{"formula": "the gas-phase ligand exchange IrH3F3 + SiH4 → IrH4F2 + SiH3F", "xc": "ωB97X-D3(BJ)", "remark": "a species has a lower, rearranged form; a species is a high-lying quartet, not what would really form", "transition-state entropy at 298 K and 1 bar (relative to the separated reactants, quartet path, step 1 of 2) [J/(mol K)]": -135.0, "zero-point contribution to the transition-state enthalpy (relative to the separated reactants, quartet path, step 1 of 2) [kJ/mol]": -3.2}
{"formula": "reaction Ti(CH3CH(CH3)O)* → Ti(CH3CH(CH2)O)* + H* on Si/Ti-terminated Ti5Si3(0001)", "xc": "RPBE//rev-vdW-DF2", "remark": "this method puts whole depositions too far uphill; the program warned about an electronic state", "reaction energy with each species adsorbed separately [eV]": -1.02}
{"formula": "Zn2SnO4 (P4122) doped to 1.5×10²¹ cm⁻³ with Ge on the Sn sublattice (12.5% of sites)", "case": "neutral dopants arranged periodically, fixed undoped r2SCAN cell, without spin-orbit interaction", "xc": "LAK on r²SCAN geometries", "remark": "not checked against measurements", "conduction-band velocity normalised to the undoped value, after correction for supercell folding, at the energy to which one electron per dopant would fill the band": 1.01, "spectral weight of the unfolded conduction band at the level corresponding to one electron per dopant [%]": 99, "site-projected CB weight on Ge (at the filling level for 1 electron/dopant) [%]": 2.1, "percentage contribution of the replaced atom to the undoped conduction band, at the level it would fill to if each dopant gave one electron [%]": 2.8}
{"formula": "a-GaZnO (Ga:Zn = 1:2)", "case": "O atom (neighbours Ga at 1.88 Å (which has 4 O), Zn at 1.98 Å (4 O), Zn at 2.00 Å (4 O), Zn at 2.04 Å (4 O)), non-defective cell, melt-quench realization 6, spectrum broadened by 1 eV, photon energies calibrated using the experimental ZnO peak", "xc": "r²SCAN with half a core hole", "remark": "not checked against measurements; a learned potential made the glass", "peak absorption cross section at the oxygen K edge (1st peak out of 2) [Mb]": 1.79, "absolute height of the 2nd of 2 peaks in the oxygen K-edge absorption spectrum [Mb]": 0.44}
{"formula": "amorphous Ga-Zn oxide (Ga:Zn = 5:1)", "case": "O atom (bonded to 3 Ga; 2.81 Å from the defect) at an O vacancy with one H 3.9 Å away (charge +1; as H on metal; the missing O was bonded to 3 Ga; the metals nearest to the vacant site are Ga at 1.8 Å, Ga at 2.1 Å, Ga at 2.4 Å, Ga at 2.9 Å and Ga at 3.2 Å)", "xc": "LAK on r²SCAN geometries", "remark": "such values missed their lab check; a learned potential made the glass", "NQCC C_Q for ¹⁷O [MHz]": 5.60}
{"formula": "TiAl3", "sg": "I4/mmm", "case": "Br trapped at a vacancy of Al, the lowest of the inequivalent Al sites, Br next to 4 Ti and 8 Al", "xc": "r2SCAN meta-GGA", "remark": "not checked against measurements", "binding energy of interstitial bromine to the vacancy excluding ZPE (positive for attraction) [eV]": 5.22, "ZPE-corrected binding energy of interstitial bromine to the vacancy (positive for attraction) [eV]": 5.22}
{"formula": "surface reaction N2H4(ads) → 2 NH2(ads) on Mo(321) with 1.8 preadsorbed acetylacetonate ligands per nm²", "case": "1.67 nm² cell, acac: acetylacetonate", "xc": "RPBE//rev-vdW-DF2", "remark": "the layer has a lower arrangement that the search missed", "Ea from the adsorbed reactant [eV]": 0.14, "activation energy of the reverse reaction from the separately adsorbed products [eV]": 3.52}
{"formula": "amorphous Ga-Zn oxide (Ga:Zn = 2:1)", "case": "Zn atom (bonded to 4 O; 3.73 Å from the defect) at interstitial H (charge -1; as H on metal; nearest metals Ga at 1.6 Å, Zn at 1.8 Å, Zn at 3.0 Å, Ga at 3.4 Å and Ga at 3.4 Å)", "xc": "r2SCAN meta-GGA", "remark": "such values missed their lab check; a learned potential made the glass; usually not the lowest form at this charge", "⁶⁷Zn quadrupolar coupling constant C_Q [MHz]": 15.3, "η (EFG)": 0.37}
{"formula": "Si at the Ge site of monolayer GeS in its puckered, phosphorene-type phase (free-standing)", "xc": "HSE06 hybrid DFT", "remark": "the defect holds the carrier little better than the perfect sheet does; one charge is never the lowest in HSE06 (negative U); such values missed their lab check", "transition level ε(0/-) measured from the VBM [eV]": 2.56, "transition level ε(0/-) measured down from the CBM [eV]": -0.10, "vacuum-referenced (0/-1) charge transition level [eV]": -3.04}
{"formula": "pristine tungsten (110) substrate", "case": "surface W atom (bonded to 10 W, and to C of the adsorbate; level with the adsorbate-free surface's top heavy atom) beside the adsorbed product of the step NMe2* → NMe* + CH3* (earlier: NMe2 is adsorbed alone), areal coverage of 0.88 per square nanometer", "xc": "PBEsol ΔSCF on r²SCAN+rVV10 geometries", "remark": "its lab check passed, but had no case like this; the product may have lower forms", "W 4f7/2 binding energy (referenced to the Fermi level, calibrated to one measured line) [eV]": 31.22, "W 4f7/2 chemical shift referenced to the substrate's own W 4f7/2 line [eV]": -0.17}
{"formula": "AlAs (F-43m) with Ge on 3.12% of the As sites (6.8×10²⁰ cm⁻³)", "case": "periodic array of neutral dopants, at the undoped r2SCAN lattice, no spin-orbit coupling", "xc": "HSE06 on r²SCAN geometries", "remark": "not checked against measurements", "mean energy of the majority-spin Ge p level in the valence band (above the valence band edge) [eV]": -0.75, "bottom of the majority-spin Ge p level in the valence band (above the valence band edge) [eV]": -0.75, "top of the majority-spin Ge p level in the valence band (above the valence band edge) [eV]": -0.75, "filling of the majority-spin Ge p level in the valence band [%]": 100, "share on Ge of the majority-spin Ge p level in the valence band [%]": 27}
{"formula": "gaseous tin tetrabromide (SnBr4)", "case": "Sn atom (bonded to 4 Br), isolated molecule", "xc": "all-electron r²SCAN ΔSCF on r²SCAN+rVV10 geometries", "core-level Sn 3d5/2 binding-energy shift (relative to Sn bonded to 4 C in gaseous SnMe4) [eV]": 3.20}